Calculated properties

crystal, method, remark, result
dissociation of adsorbed CH2NH2 into adsorbed CHNH2 and H on Mo(111), harmonic transition-state theory on RPBE//rev-vdW-DF2, -, log10 of the forward rate coefficient in s⁻¹ at 200 °C 7.1; log10 of the forward rate coefficient in s⁻¹ at 300 °C 8.1; log10 of the forward rate coefficient in s⁻¹ at 400 °C 8.9; log10 of the reverse reaction rate per site in s⁻¹ at unit coverages and 300 °C 7.1
reaction Ru(CH3)Cp(CO)2* + O* → Ru(CH3)Cp(CO)* + CO2* on Ru(0001), harmonic transition-state theory on r²SCAN+rVV10//rev-vdW-DF2, "the same calculation in rev-vdW-DF2 missed its lab check on barriers; a lower path, on which other bonds change too, may exist", "lg(k_f/s⁻¹) at 200 °C, site-normalised, unit coverages -8.0; lg(k_f/s⁻¹) at 300 °C, site-normalised, unit coverages -4.4; lg(k_f/s⁻¹) at 400 °C, site-normalised, unit coverages -1.9; log10 of the reverse reaction rate per site in s⁻¹ at unit coverages and 300 °C 2.8"